Simulation summary

PW6B95-D3(BJ)//ωB97X-D3(BJ) run on product complex of the gas-phase reaction Al(CH3CH(CH3)O)(CH3)2 + B(OH)(OSiH3)2 → Al(OB(OSiH3)2)(CH3)2 + CH3CH(CH3)OH, singlet; second reactant: a molecular model of boron's hydroxyl; surface modeled: silica (remark: not checked against measurements) finished: enthalpy relative to the separated reactants at 298 K = -134.4 kJ mol⁻¹
PBE0-D3(BJ)//ωB97X-D3(BJ) run on pre-reaction complex of the gas-phase reaction HfI4 + SiH3OSiOSiH3 → Hf(SiI(OSiH3)2)I3, singlet; second reactant: a molecular model of a twofold Si, which is a silylene; surface modeled: silica (remark: not checked against measurements) finished: enthalpy relative to the separated reactants at 298 K = -86.5 kJ mol⁻¹
PBE0-D3(BJ)//ωB97X-D3(BJ) run on ligand-transfer intermediate in the gas-phase reaction ScCl3 + Al(C2H5)3 → Sc(C2H5)Cl2 + Al(C2H5)2Cl, singlet, with both the old and the new bonds (remark: not checked against measurements) finished: enthalpy relative to the separated reactants at 298 K = -157.4 kJ mol⁻¹
PBE0-D3(BJ)//ωB97X-D3(BJ) run on intermediate complex on the reactant side of the transition state for the gas-phase insertion AlH(CH3)2 + SiH2 → Al(SiH3)(CH3)2, singlet (remark: not checked against measurements) finished: enthalpy relative to the separated reactants at 298 K = -157.7 kJ mol⁻¹
PBE0-D3(BJ)//ωB97X-D3(BJ) run on ligand-transfer intermediate in the gas-phase reaction HfF4 + AlCl3 → HfClF3 + AlCl2F, singlet, with both the old and the new bonds (remark: not checked against measurements) finished: enthalpy relative to the separated reactants at 298 K = -126.4 kJ mol⁻¹
ωB97M-V//ωB97X-D3(BJ) run on product complex of the gas-phase silylation Mo(CH2CHCH2)Cp(CO)2 + SiH4 → Mo(SiH3)Cp(CO)2 + CH3CHCH2, singlet (remark: not checked against measurements) finished: enthalpy relative to the separated reactants at 298 K = -12.7 kJ mol⁻¹
r2SCAN-D4//ωB97X-D3(BJ) run on reactant complex of the gas-phase oxidative addition Mo(CH2CHCH2)Cp(CO) + NH3 → MoH(CH2CHCH2)(NH2)Cp(CO), singlet (remark: not checked against measurements) finished: enthalpy relative to the separated reactants at 298 K = -118.9 kJ mol⁻¹
PW6B95-D3(BJ)//ωB97X-D3(BJ) run on complex of TaHCl4 with AlH2Cl formed when TaCl5 and AlH3 exchange ligands in the gas phase, singlet (remark: not checked against measurements) finished: enthalpy relative to the separated reactants at 298 K = -154.6 kJ mol⁻¹
r2SCAN-D4//ωB97X-D3(BJ) run on intermediate complex on the reactant side of the transition state for the gas-phase insertion TaF5 + SiF2 → Ta(SiF3)F4, singlet (remark: not checked against measurements) finished: enthalpy relative to the separated reactants at 298 K = -63.8 kJ mol⁻¹
PW6B95-D3(BJ)//ωB97X-D3(BJ) run on the reactant complex of the gas-phase ligand exchange MoCl4 + Si2H6 → MoHCl3 + SiH3SiH2Cl, triplet (remark: not checked against measurements) finished: enthalpy relative to the separated reactants at 298 K = -18.1 kJ mol⁻¹
PW6B95-D3(BJ)//ωB97X-D3(BJ) run on complex of RhH(CO)2 with SiHCl3 formed when RhCl(CO)2 and SiH2Cl2 exchange ligands in the gas phase, singlet (remark: not checked against measurements) finished: enthalpy relative to the separated reactants at 298 K = -98.3 kJ mol⁻¹
PW6B95-D3(BJ)//ωB97X-D3(BJ) run on pre-reaction complex of the gas-phase oxidative addition MoBr4 + SiH4 → MoH(SiH3)Br4, triplet (remark: not checked against measurements) finished: enthalpy relative to the separated reactants at 298 K = -8.4 kJ mol⁻¹